uzonite (As4S5) was studied in DD-RSH-CAM with spin-orbit coupling, where its calculated E_gap equals 2.95 eV.